Simulation summary

When Sr2SiF8 (C2/m, No. 12) is calculated with r2SCAN (remark: elastically unstable), the elastic constant (C11) is 144 GPa, the elastic constant (C12) is 14.3 GPa, the elastic constant (C13) is 60.9 GPa, the elastic constant (C22) is 114 GPa, the elastic constant (C23) is 23.7 GPa and the elastic constant (C33) is 140 GPa.
When K2SnAs2Se6 (P-3, No. 147) is calculated with r2SCAN+rVV10, the elastic constant (C15) is 1.9 GPa.